HSE06 ΔSCF on r2SCAN+rVV10 geometries run on a-Al2O3 with OH coverage of 7.2 nm⁻², surface Al atom (bonded to 4 O, and to O of the adsorbate; 1.2 Å below the adsorbate-free surface's top heavy atom) beside adsorbed atomic O, coverage 0.90 per nm² (remark: one small patch, and a learned potential made the glass; the surface is metastable, as it has a lower form; at best metastable, as a reacted form is lower; a bond of the surface opens) finished: aluminum 2p3/2 core-electron binding energy shift (ΔCEBE) from the same level in the substrate = -0.10 eV